Calculated properties

According to HSE, interstitial O near the interface of SiO2 on the polar faces of 4H-SiC (model 3) (5.6 Å into the 4H-SiC from interface 1, the Si face, (0001), of 4H-SiC against SiO2, bonded to 1 C + 2 Si at charge +2, bonded to 4 Si at charge -2) (remark: one site in one model; shallow levels aren't counted; its depth differs with its charge) has a stable charge with the Fermi level at the VBM of 4H-SiC of 1 e and a stable charge with the Fermi level at the CBM of 4H-SiC of -2 e.